Calculated properties

amorphous GeSe2, reaction Ge-Se + HF → Ge-F + H-Se of one molecule with one Ge-Se bond, at one 2.4 Å bond picked for a low product, with the attacked Ge bonded to 4 Se, and the leaving Se to 2 Ge at an angle of 79° to the bond by r2SCAN+rVV10 (remark: a learned potential made the glass) -> calculated band gap at Γ of the host cell before the molecule is added 1.28 eV, calculated Γ-point band gap of the supercell in the pre-reaction complex 1.27 eV, calculated Γ-point band gap of the product supercell 1.29 eV
La$_2$Si$_2$O$_7$ in non-crystalline form, reaction La-O + CH3OH → La-OCH3 + H-O of one molecule with one La-O bond, one bond selected for low TS and product energies, r = 2.16 Å, CN(attacked La) = 6 O, CN(leaving O) = 3 La, angles to the bond at the leaving atom 127° and 138° by PBE0-D3(BJ) on r2SCAN+rVV10 geometries (remark: a learned potential made the glass; the starting state may be no true minimum) -> calculated Γ-point band gap of the supercell in the pre-reaction complex 6.83 eV
ZnSnO$_3$ in non-crystalline form, reaction Zn-O + HCl → Zn-Cl + H-O of one molecule with one Zn-O bond, for one 1.93 Å bond taken as typical, with O (coordinated to 3 Zn and 1 Sn, at 110°, 119° and 126° to the bond) displaced from the attacked Zn (4-fold coordinated by O) by PBE0-D3(BJ) on r2SCAN+rVV10 geometries (remark: a learned potential made the glass; the molecule falls apart with no barrier; the attacked bond doesn't fully break) -> calculated Γ-point band gap of the product supercell 2.98 eV
HfAl$_2$O$_5$ in non-crystalline form, reaction Hf-O + HCl → Hf-Cl + H-O of one molecule with one Hf-O bond, attack at the Hf of one HfO7 unit, on a typical 2.11 Å bond whose leaving O is linked to 2 Al and 1 Hf at 100° and 101° to it by PBE0-D3(BJ) on r2SCAN+rVV10 geometries (remark: a learned potential made the glass) -> calculated band gap at Γ of the host cell before the molecule is added 6.57 eV
MgSiO$_3$ in non-crystalline form, reaction Mg-O + H2 → Mg-H + H-O of one molecule with one Mg-O bond, one scissile bond of 2.01 Å picked for a low-energy TS, attacked Mg centre bearing 4 O, departing O bearing 1 Si and 3 Mg at 88°, 91° and 122° to the scissile bond by r2SCAN+rVV10 (remark: a learned potential made the glass) -> calculated band gap at Γ of the host cell before the molecule is added 4.46 eV, calculated Γ-point band gap of the supercell in the pre-reaction complex 4.50 eV, calculated Γ-point band gap of the product supercell 3.99 eV
Al$_2$SiO$_5$ in non-crystalline form, reaction Al-O + HCl → Al-Cl + H-O of one molecule with one Al-O bond, single site chosen for a low-energy TS and product: bond length 1.7 Å, Al under attack bound to 4 O, departing O bound to 2 Al with a bond angle of 126° by r2SCAN+rVV10 (remark: a learned potential made the glass) -> calculated band gap at Γ of the host cell before the molecule is added 4.51 eV
InGaZnO$_4$ in non-crystalline form, reaction Ga-O + NH3 → Ga-NH2 + H-O of one molecule with one Ga-O bond, one site chosen for a low-lying TS, bond length 2 Å, attacked Ga neighbors: 5 O, leaving O neighbors: 2 Ga + 2 In, angles to the bond: 93°, 100°, 121° by PBE0-D3(BJ) on r2SCAN+rVV10 geometries (remark: a learned potential made the glass; the attacked bond doesn't fully break) -> calculated Γ-point band gap of the cell at the transition state 3.06 eV, calculated Γ-point band gap of the product supercell 3.21 eV
a-BN (sp²), reaction B-N + HCl → B-Cl + H-N of one molecule with one B-N bond, one bond chosen for a low-lying TS, d(B–N) = 1.45 Å, ∠B–N–B = 112° and 115° from this bond, 3 N on the attacked B, 3 B on the leaving N by PBE0-D3(BJ) on r2SCAN+rVV10 geometries (remark: the glass is a bond-switching model; the molecule falls apart with next to no barrier; the attacked bond doesn't fully break) -> calculated Γ-point band gap of the product supercell 4.03 eV
amorphous Nb2O5, reaction Nb-O + NH3 → Nb-NH2 + H-O of one molecule with one Nb-O bond, at one 3.39 Å bond picked for a low transition state, with the attacked Nb bonded to 5 O, and the leaving O to 2 Nb at angles of 113° and 134° to the bond by r2SCAN+rVV10 (remark: a learned potential made the glass; the attacked bond doesn't fully break) -> calculated Γ-point band gap of the cell at the transition state 2.48 eV, calculated Γ-point band gap of the product supercell 3.02 eV
borophosphosilicate glass with three B and two P to 14 Si (modelled as Si28B6P4O75), reaction P=O + H2 → P(H)-OH of one molecule with one P=O bond, at one 1.45 Å bond picked for a low product, with the attacked P bonded to 4 O, and the double bond's O to 1 P by r2SCAN+rVV10 (remark: the glass is a bond-switching model) -> calculated band gap at Γ of the host cell before the molecule is added 5.76 eV, calculated Γ-point band gap of the supercell in the pre-reaction complex 5.82 eV, calculated Γ-point band gap of the cell at the transition state 4.91 eV, calculated Γ-point band gap of the product supercell 5.57 eV